Simulation summary

K2SiAs2 [Ibam, orthorhombic] / r2SCAN50 / computed electronic band gap 3.88 eV